Computed values

| Formula | Space group | System | Method | Energy of the lowest-lying structure found with net charge -3 and pair distance 3.8 Å, referenced to the closest pair [eV] |
|---|---|---|---|---|
| o-HfO2 | Pca2_1, No. 29 | complex formed by C replacing O and N replacing O | r²SCAN | -0.09 |